DFT results

Within r2SCAN, the (001) facet of rock-salt AmP (14.0 Å film) is found to have a net magnetic moment μ of 3.00 μ_B/atom.